[r2SCAN+rVV10] bare TiN(100) surface, tris(methylcyclopentadienyl)yttrium adsorbed on a full inhibitor layer of aniline (bound by aniline → C6H6N* + ½ H2; 4.5 per nm²), 1.78 nm² periodic slab model: shortest distance from the molecule's C to an inhibitor's H = 2.52 Å, height of the precursor Y atom above the topmost heavy atom of the undisturbed layer = 4.6 Å, Bader charge of the adsorbate = -0.01 e
[r2SCAN+rVV10] a-SiO2 with a surface OH coverage of 4.1 per nm², bis(cyclopentadienyl)nickel adsorbed on a full inhibitor layer of (dimethylamino)trimethylsilane (bound by SiMe3(NMe2) + H* → SiC3H9* + C2H7N; 2.8 per nm²), less one molecule per cell,, 1.45 nm² periodic slab model (remark: one patch of a glass that a learned potential made; the slab has a lower form): shortest distance from the molecule's C to an inhibitor's H = 2.62 Å, height of the precursor Ni atom above the topmost heavy atom of the undisturbed layer = 1.0 Å, Bader charge of the adsorbate = 0.02 e
[r2SCAN+rVV10] pristine Ru(0001), Co(CO)3(NO) adsorbed on a full inhibitor layer of (dimethylamino)trimethylsilane (bound by SiMe3(NMe2) → SiC5H14N* + ½ H2; 1.9 per nm²), 1.57 nm² periodic slab model (remark: it binds more strongly between the inhibitors): shortest distance from the molecule's C to an inhibitor's H = 2.74 Å, height of the precursor Co atom above the topmost heavy atom of the undisturbed layer = 2.3 Å, Bader charge of the adsorbate = -0.12 e
[r2SCAN+rVV10] pristine Mo(110), Mo(CO)6 adsorbed on a full inhibitor layer of octylphosphonic acid (bound by OctPO3H2 → PC8H18O3* + ½ H2; 5.9 per nm²), less one molecule per cell,, 1.54 nm² periodic slab model (remark: the reference layer relaxed to a lower form): shortest distance from the molecule's C to an inhibitor's H = 2.72 Å, height of the precursor Mo atom above the topmost heavy atom of the undisturbed layer = 2.2 Å, Bader charge of the adsorbate = -0.10 e